r2SCAN meta-GGA gives the Sc-Ni-Rh compound Sc2NiRh3 (R-3m) an average atomic basin volume of scandium from Bader analysis of 10.9 Å3, an average atomic basin volume of nickel from Bader analysis of 13.5 Å3 and an average atomic basin volume of rhodium from Bader analysis of 19.1 Å3.
r2SCAN meta-GGA predicts that TaV2Al4 (I4/mmm) has a worst-axis ρ0λ of 29.4 ×10⁻¹⁶ Ω m².
r2SCAN+rVV10 gives LaAcTh2As4 (P2/m) a La 5d contribution to N(EF) in states per eV per La atom of 0.56, a La 4f contribution to N(EF) in states per eV per La atom of 0.091, an Ac 6d contribution to N(EF) in states per eV per Ac atom of 0.51, an Ac 5f contribution to N(EF) in states per eV per Ac atom of 0.086, a Th 6d contribution to N(EF) in states per eV per Th atom of 0.52 and a Th 5f contribution to N(EF) in states per eV per Th atom of 0.25.
r2SCAN meta-GGA predicts that Sr2Pt6GeP (Pmmn) has an average Bader charge of Sr of 1.46 e, an average Bader charge of Pt of -0.58 e, an average Bader charge of Ge of 0.44 e and an average Bader charge of P of 0.12 e.
r2SCAN meta-GGA gives the titanium niobium germanide Ti3Nb3Ge4 (Amm2) a plasma frequency of 2.83 eV, a root-mean-square Fermi velocity of 3.63 ×10⁵ m/s, a figure of merit ρ0λ of 24.6 ×10⁻¹⁶ Ω m², a smallest principal plasma frequency of 2.65 eV, a largest principal value of ωp of 3.00 eV and a best-axis ρλ of 20.9 ×10⁻¹⁶ Ω m².
r2SCAN+U predicts that the barium zinc chromium fluoride BaZnCrF7 (P21/c) has a spin splitting between the valence band edges of 1.04 eV and an opposite-spin conduction band edge above the CBM of 0.87 eV.
r2SCAN meta-GGA gives the Ti-Rh-Pd-Au compound TiRhPdAu (Pmmm) a rigidity modulus of 98.2 GPa, a Young modulus of 255 GPa, a Poisson's ratio (μ) of 0.30, a ρ of 12.5 g/cm^3, a K of 209 GPa and an A^U of 0.48.
r2SCAN+rVV10 predicts that Mo2SeS3 (P-6m2) has an effective mass of conduction electrons within the a–b plane of 0.45 m_0.